[r²SCAN] rhombohedral ordered W0.875Mo0.125 (R-3m): average vacancy-set energy = 3.47 eV